DFT results

## ZrTiSb (I4/mmm, No. 139)
SOGGA results
electronic DOS in a window of about ±0.4 eV centered on the Fermi energy: 0.883 states/eV per atom

## PdTaHfSi2 (Cm, No. 8)
LDA results
electronic DOS in a window of about ±0.4 eV centered on the Fermi energy: 0.351 states/eV per atom

## MgWSe4 (P2/c)
LAK results
electronic DOS in a window of about ±0.4 eV centered on the Fermi energy: 0.179 states/eV per atom

## Ti6Zr3CN2 (C2/m, No. 12)
TM results
electronic DOS in a window of about ±0.4 eV centered on the Fermi energy: 0.710 states/eV per atom

## CuMgSr2 (Cmmm, No. 65)
MS-PBEl results
electronic DOS in a window of about ±0.4 eV centered on the Fermi energy: 0.838 states/eV per atom

## Sn2CdPb3Te6 (Amm2, No. 38)
rev-vdW-DF2 results
electronic DOS in a window of about ±0.4 eV centered on the Fermi energy: 0.161 states/eV per atom

## CuAsSe (Pnma, No. 62)
BEEF-vdW results
electronic DOS in a window of about ±0.4 eV centered on the Fermi energy: 0.152 states/eV per atom

## VHfCo2 (P4/mmm, No. 123)
TPSS results
electronic DOS in a window of about ±0.4 eV centered on the Fermi energy: 0.867 states/eV per atom
spin polarisation of the electronic states near the Fermi level: 74.11 %
largest on-site spin moment: 1.114 μ_B

## Au2PdNiSb8 (I4/mmm, No. 139)
BEEF-vdW results
electronic DOS in a window of about ±0.4 eV centered on the Fermi energy: 0.440 states/eV per atom

## SnGeSi4 (P3m1, No. 156)
rMS-RPBEl results
electronic DOS in a window of about ±0.4 eV centered on the Fermi energy: 0.072 states/eV per atom

## Y3PdLiAg (I4/mmm)
BEEF-vdW results
electronic DOS in a window of about ±0.4 eV centered on the Fermi energy: 0.887 states/eV per atom
energy relative to the composition-weighted average of Y3PdAg2 and Y3PdLi2 in their P4/mmm forms: -11.46 meV/atom

## AlMnSi (P4/nmm, No. 129)
HSE06 results
electronic DOS in a window of about ±0.4 eV centered on the Fermi energy: 0.306 states/eV per atom
spin polarisation of the electronic states near the Fermi level: -35.76 %
largest on-site spin moment: 3.593 μ_B

## MnHfGe (P-62m, No. 189)
HSE12s results
electronic DOS in a window of about ±0.4 eV centered on the Fermi energy: 0.288 states/eV per atom
spin polarisation of the electronic states near the Fermi level: -47.32 %
largest on-site spin moment: 4.134 μ_B

## Ag3CuScMg (R3m, No. 160)
r2SCAN+D3(BJ)-ATM+SOC results
electronic DOS in a window of about ±0.4 eV centered on the Fermi energy: 0.492 states/eV per atom
energy relative to the composition-weighted average of MgScCu4 and MgScAg4 in their F-43m forms: 31.19 meV/atom

## In12Mn (Im-3, No. 204)
HSE06 results
electronic DOS in a window of about ±0.4 eV centered on the Fermi energy: 0.418 states/eV per atom
spin polarisation of the electronic states near the Fermi level: -7.41 %
largest on-site spin moment: 4.572 μ_B

## InBaN (P4/nmm, No. 129)
AM05 results
electronic DOS in a window of about ±0.4 eV centered on the Fermi energy: 0.230 states/eV per atom

## CoTa5 (P2/m, No. 10)
LDA results
electronic DOS in a window of about ±0.4 eV centered on the Fermi energy: 0.886 states/eV per atom
spin polarisation of the electronic states near the Fermi level: -0.23 %
largest on-site spin moment: 0.542 μ_B

## L12 SnPt3 (Pm-3m, No. 221)
LDA results
electronic DOS in a window of about ±0.4 eV centered on the Fermi energy: 0.328 states/eV per atom

## InSi (Cmcm, No. 63)
PBEsol results
electronic DOS in a window of about ±0.4 eV centered on the Fermi energy: 0.422 states/eV per atom
Γ-point frequency of the computational cell's topmost phonon branch: 394.3 cm^-1

## Ca3La3Rh3Pd2Pt (C2)
PBEsol results
remark: doubtful: it relaxed to a cell whose proportions differ from the given one's by over 8%
electronic DOS in a window of about ±0.4 eV centered on the Fermi energy: 0.386 states/eV per atom
Γ-point frequency of the computational cell's topmost phonon branch: 195.2 cm^-1
energy relative to the composition-weighted average of CaLaRhPt and CaLaRhPd in their Amm2 forms: -1.233 meV/atom

## Al2Rh3PdTa2 (I4mm, No. 107)
r2SCAN results
electronic DOS in a window of about ±0.4 eV centered on the Fermi energy: 0.390 states/eV per atom
Γ-point frequency of the computational cell's topmost phonon branch: 360.9 cm^-1
energy relative to the composition-weighted average of TaRh2Al and TaPd2Al in their P4/mmm forms: -11.79 meV/atom

## NiLaO2 (P4/mmm, No. 123)
HSE03 results
electronic DOS in a window of about ±0.4 eV centered on the Fermi energy: 0.075 states/eV per atom
spin polarisation of the electronic states near the Fermi level: 56.93 %
largest on-site spin moment: 1.012 μ_B

## LaSnSiSb (Pmmm)
BLYP results
remark: doubtful
electronic DOS in a window of about ±0.4 eV centered on the Fermi energy: 0.603 states/eV per atom

## GaTa3C2 (P63/mmc, No. 194)
PBEsol results
electronic DOS in a window of about ±0.4 eV centered on the Fermi energy: 0.225 states/eV per atom
G_VRH: 158.7 GPa
VRH-averaged elastic modulus E: 391.3 GPa
single-crystal elastic constant C11: 460.3 GPa
single-crystal elastic constant C12: 136.4 GPa
single-crystal elastic constant C13: 155.3 GPa

## Co2HfGe2 (I4/mmm)
AM05 results
electronic DOS in a window of about ±0.4 eV centered on the Fermi energy: 0.708 states/eV per atom

## GeAs2 (Pa-3)
r2SCAN results
electronic DOS in a window of about ±0.4 eV centered on the Fermi energy: 0.333 states/eV per atom

## Sc7ZrSb4 (I-42m, No. 121)
r2SCAN+SOC results
electronic DOS in a window of about ±0.4 eV centered on the Fermi energy: 0.781 states/eV per atom

## TlRuIrSc3 (I4/mmm, No. 139)
vdW-DF results
electronic DOS in a window of about ±0.4 eV centered on the Fermi energy: 0.400 states/eV per atom

## Au9TiHf2 (P-3m1, No. 164)
r2SCAN results
electronic DOS in a window of about ±0.4 eV centered on the Fermi energy: 0.875 states/eV per atom
spin polarisation of the electronic states near the Fermi level: 16.21 %
largest on-site spin moment: 1.527 μ_B
energy relative to the composition-weighted average of TiAu3 and HfAu3 in their Pm-3m forms: -3.828 meV/atom

## GaNi2Pd (P4/mmm, No. 123)
PBEsol+SOC results
electronic DOS in a window of about ±0.4 eV centered on the Fermi energy: 0.988 states/eV per atom
largest on-site spin moment: 0.359 μ_B
maximum magnitude of the site-projected orbital moment: 0.027 μ_B

## Pt3SnHfSe10 (P3m1, No. 156), at 1.5 GPa
HISS results
electronic DOS in a window of about ±0.4 eV centered on the Fermi energy: 0.061 states/eV per atom

## Zn6S5Se (C2/m, No. 12)
r2SCAN results
electronic DOS in a window of about ±0.4 eV centered on the Fermi energy: 0.195 states/eV per atom